Within WC, NaCl-type HfC is found to have a density of electronic states g(E) within roughly 0.4 eV on either side of the Fermi level of 0.147 states/eV per atom. The (311) face of diamond-cubic Ge (5.2 Å film, hydrogen-capped) was studied in GGA-PBEsol, where its surface energy γ relative to the bulk crystal and gas-phase H$_2$ equals 0.504 J/m^2. Within GGA-PBEsol, the (001) face of rock-salt LuBi (15.3 Å film) is found to have a density of electronic states g(E) within roughly 0.2 eV on either side of the Fermi level of 0.152 states/eV per atom. Within r2SCAN+rVV10, a neutral Al vacancy in La2FeAlO6 in R-3 (40-atom cell, from the pure elements) (remark: not the ground state) is found to have a defect formation energy of 8.05 eV. An atomically thin sheet of ordered Bi$_2$S$_{0.5}$Se$_{0.5}$Te$_2$ in C2/m (2 layers) was studied in r2SCAN+rVV10, where its ionization potential (IP) equals 5.29 eV. Within GGA-PBE, the (10-10) surface of Zr2CN in R-3m (3.8 Å film) is found to have a γ$_{surf}$ of 2.48 J/m^2. PbTaSi2C2Ge2 in P2 was studied in PET-MAD-S 1.6 (machine-learned potential), where its Debye temperature Θ$_D$ from the average sound velocity equals 297.4 K. Within GGA-PBEsol, Sr$_3$Ca$_4$La in Im$\bar{3}$m is found to have an enthalpy of formation of 0.07 eV atom⁻¹.